ZnO, substitutional antimony on the zinc site (SbZn), charge +2, spin 1/2, about C3v symmetry, nucleus: Zn with 4 O at 1.96 to 2.05 Å, 5.16 Å from the atom with the most spin by PBEsol on HSE06 geometries (remark: this charge is never the stable one) => eQV_zz/h (⁶⁷Zn) 12.5 MHz, spin-up minus spin-down electron count in the atom's Voronoi cell 0.003 electrons